Computed values

1. Ga6WTa (C2/m, no. 12): GGA-PBE mean bond length between the Ta site and its 12 nearest neighbours 2.841 Å